DFT results

r2SCAN+rVV10//rev-vdW-DF2 run on the reaction CH3CH2CHC* → CH3CHCHC* + H* on Si-terminated HfSi(210) (axes b < c < a) (remark: not checked against measurements) finished: reaction energy at infinite separation of the adsorbed species = 0.02 eV
PBEsol on HSE06 geometries run on quartz (SiO2) (space group P3_221), zirconium–zirconium defect pair (Zr_{Si}–Zr_{Si}), charge +1, spin 1/2, about C1 symmetry, nucleus: Si with 4 O at 1.59 to 1.63 Å, 3.5 Å from the atom with the most spin (remark: the isotropic part lacks core polarization) finished: ²⁹Si isotropic hyperfine coupling constant = 5.39 MHz, anisotropic ²⁹Si hyperfine constant b (A∥ = a + 2b) = -0.48 MHz
r2SCAN meta-GGA run on amorphous oxide with a metal composition of In:Ga:Zn = 1:1:2, O atom (bonded to 1 In, 1 Ga and 2 Zn; 3.40 Å from the defect) at interstitial H (charge -1; as a hydroxyl; nearest metals Zn at 2.5 Å, Zn at 2.6 Å, Ga at 2.7 Å, In at 2.9 Å and Zn at 3.0 Å) (remark: not checked against measurements; a learned potential made the glass; metals trap two of the electrons, and in HSE06 such forms are almost never as stable as charge +1; includes a lasting rearrangement of the glass; without the cell's charged background, about 0.2 eV higher per unit of positive charge; with the core hole its sign may differ) finished: initial-state O 1s binding energy relative to the average for oxygen in the defect-free film = -0.23 eV, O 1s binding energy shift without final-state effects, relative to the same atom in the absence of the defect = 0.08 eV
DD-r2SCAN run on cassiterite (SnO2), antimony interstitial, minimum-energy geometry along the jump path (remark: not checked against measurements) finished: charge-state +3 relaxation volume, Fermi level pinned to the valence band edge = 23.6 Å³, Ω_rel for q = +3 with E_F at the conduction-band minimum = 49.4 Å³
LC-ωPBE-D3(BJ)/SMD//B3LYP-D4 run on H3PO4-mediated Ta–O bond scission in the Ta2O5 model cluster TaO(OH)2-OTaO(OH)2 in water, microsolvated by 2 extra waters, 1 mol/L etchant, metal binds the entering ligand first (remark: this method missed its lab check; a lower path may exist; the metal has fewer neighbors than in many solids, so may react far more easily than its film; the metal may hold too few waters; ωB97M-V's barriers on metals are below measured ones; forms with a further bridge, which can be much lower, were left out) finished: ΔG‡(25 °C, largest rise from reactants or any earlier minimum) = 71.5 kJ/mol, per-bond log10 TST rate (rate in s⁻¹) for 1 M etchant at T = 25 °C = 0.3
r2SCAN+rVV10 run on clean Cu2O(111), O atom (bonded to C, and to 2 Cu of the surface) of intact adsorbed Mo(CO)6, coverage = 0.81/nm2 (remark: another termination may be more stable; the surface is metastable, as it has a lower form; partly dissociated, with a bond stretched by over 18%; includes a rearrangement of the slab; a bond of the surface opens) finished: bonded O–C distance = 1.27 Å, distance from O to the nearest surface Cu atom = 2.02 Å, max. O-Cu bond length (adsorbate-substrate) = 2.34 Å, Δz above the uppermost heavy atom of the adsorbate-free surface = 0.3 Å
r2SCAN with half a core hole run on glassy In2O3, O atom (neighbours In at 2.01 Å (which has 5 O), In at 2.08 Å (5 O), In at 2.09 Å (5 O); 2.44 Å from the defect) at an O vacancy (charge +2; the missing O was bonded to 3 In; nearest metals In at 2.1 Å, In at 2.2 Å, In at 2.4 Å, In at 2.8 Å and In at 3.3 Å), spectral broadening 1 eV, measured ZnO peak used as the energy calibration standard (remark: such values missed their lab check; a learned potential made the glass) finished: photon energy at which the O K-edge absorption cross section first reaches 0.25 Mb = 530.96 eV, normalized first moment of the O K-edge XAS spectrum over 528–548 eV = 538.37 eV, location of the 1st of 5 maxima in the O K-edge absorption cross-section = 532.8 eV, energy position of oxygen K-edge XANES peak 2 of 5 = 535.8 eV, O K-edge XANES peak position (peak 3 of 5) = 539.2 eV, O K-edge XAS peak position (4th of 5 peaks) = 541.2 eV
HSE06 on r2SCAN geometries run on amorphous In-Ga-Zn oxide (In:Ga:Zn = 1:2:1), 18 In atoms, defect-free, quenched sample 5 (remark: such values missed their lab check, which had only other elements; a learned potential made the glass) finished: mean absolute ¹¹⁵In quadrupolar coupling constant C_Q over all sites = 252 MHz, magnitude of the ¹¹⁵In quadrupole coupling constant C_Q averaged over the 10 atoms with 5 O nearest neighbors = 280 MHz, magnitude of the ¹¹⁵In quadrupole coupling constant C_Q averaged over the 7 atoms with 6 O nearest neighbors = 219 MHz